* bare Si(100) p(2×2) surface with tilted dimers, surface Si atom (bonded to 3 Si, and to N of the adsorbate; 0.4 Å below the adsorbate-free surface's top heavy atom; one of 2 alike) beside intact adsorbed Zr(NMe2)4, adsorbate coverage of 0.85 per nm²: HSE06 ΔSCF on r2SCAN+rVV10 geometries (remark: its lab check passed, but had no case like this) core-level Si 2p3/2 binding energy (from the vacuum level of the adsorbate-free surface, calibrated to one measured line) 104.80 eV, core-level Si 2p3/2 binding-energy shift (relative to the substrate's own line) 0.51 eV
* amorphous SiO2 with 4.1 F per nm², surface Si atom (bonded to 3 O, and to O of the adsorbate; 3.3 Å below the adsorbate-free surface's top heavy atom) beside reacted acetone (inserted into a surface Si-O bond), coverage 0.69 per nm²: r2SCAN ΔSCF on r2SCAN+rVV10 geometries (remark: its lab check passed, but had no case like this; one small patch, and a learned potential made the glass; the surface is metastable, as it has a lower form; other products may be lower) core-level Si 2p3/2 binding energy (from the vacuum level of the adsorbate-free surface, calibrated to one measured line) 109.13 eV, core-level Si 2p3/2 binding-energy shift (relative to the substrate's own line) -0.38 eV, initial-state part of the Si 2p3/2 shift (relative to the substrate's own line) -0.30 eV, final-state (screening) part of the Si 2p3/2 shift (relative to the substrate's own line) -0.08 eV
* β-Si$_3$N$_4$ (0001) with surface densities of 6.0 nm⁻² for NH$_2$ and 6.0 nm⁻² for NH, surface Si atom (bonded to 3 N, and to N of the adsorbate; 1.4 Å below the adsorbate-free surface's top heavy atom) beside reacted NH (turned into H3N2 (with NH2 from the slab, on Si)), adsorbate coverage of 0.67 per nm²: r2SCAN ΔSCF on r2SCAN+rVV10 geometries (remark: its lab check passed, but had no case like this; other products may be lower) core-level Si 2p3/2 binding energy (from the vacuum level of the adsorbate-free surface, calibrated to one measured line) 104.72 eV, core-level Si 2p3/2 binding-energy shift (relative to the substrate's own line) 0.05 eV, initial-state part of the Si 2p3/2 shift (relative to the substrate's own line) -0.15 eV, final-state (screening) part of the Si 2p3/2 shift (relative to the substrate's own line) 0.20 eV